First-principles data

Task: estimate the RPBE//rev-vdW-DF2 result for the ALD surface step RhCl(PF3)2* + H* → Rh(PF3)2* + HCl* on Rh(111) with 12.7 nm⁻² of preadsorbed H (in-plane cell area 1.57 nm²).
Answer: activation energy E_a (reference: reactants adsorbed separately) 0.88 eV

Task: estimate the RPBE//rev-vdW-DF2 result for the reaction H2O* + O* → 2 OH* on Co/Si-terminated CoSi2(110).
Answer: activation energy E_a (reference: reactants adsorbed separately) 0.35 eV

Task: estimate the r2SCAN+rVV10//rev-vdW-DF2 result for the surface reaction MoNF4(ads) + H(ads) → MoNF3(ads) + HF(ads) on Mo/N-terminated β-Mo2N(001) (remark: the same calculation in rev-vdW-DF2 missed its lab check).
Answer: activation energy E_a (reference: reactants adsorbed separately) 1.72 eV

Q: What does RPBE//rev-vdW-DF2 give for the surface reaction C5H5* + O* → cyclo[CCHCHCHCH]* + OH* over Mo(110)?
A: The activation energy E_a (reference: reactants adsorbed separately) is 1.50 eV.

Q: What does rev-vdW-DF2 give for the reaction Ir(EtCp)(chd)* + O* → Ir(EtCp)* + cyclo[CH(O)CHCH2CH2CHCH]* on Ir(111) (chd: 1,3-cyclohexadiene) (remark: this method missed its lab check; the path may rise further; only an estimate, as no saddle converged)?
A: The activation energy E_a (reference: reactants adsorbed separately) is 1.17 eV.

Task: estimate the RPBE//rev-vdW-DF2 result for the reaction CH2C(O)O* + O* → CHC(O)O* + OH* on Ru(10-15).
Answer: activation energy E_a (reference: reactants adsorbed separately) 1.94 eV

Q: What does rev-vdW-DF2 give for Al(CH3CH(CH2)CH3)2* + ScI3* → Al(CH3CH(CH2)CH3)2I* + ScI2* on the Al/Sc-terminated Al3Sc(111) surface (remark: this method missed its lab check; close to its periodic image, so may depend on the cell's size)?
A: The activation energy E_a (reference: reactants adsorbed separately) is 1.39 eV.

Q: What does optB88-vdW//rev-vdW-DF2 give for the conversion of SiH4* and Cl* into SiH3* and HCl* over the silicon-terminated (10-11) facet of hexagonal MoSi2 (remark: the same calculation in rev-vdW-DF2 missed its lab check)?
A: The activation energy E_a (reference: reactants adsorbed separately) is 1.86 eV.